First-principles data

r2SCAN run on AlGe (P21/c), (110) surface finished: ionisation energy = 4.23 eV
r²SCAN+rVV10 run on AsCaRb (P4/nmm), (001) face finished: ionisation energy = 2.41 eV
r2SCAN run on GeSiTe3 (P21/c), (100) face finished: ionisation energy = 5.15 eV
r²SCAN+U+rVV10 run on MnO5V2 (Cmcm), (010) face finished: ionisation energy = 6.18 eV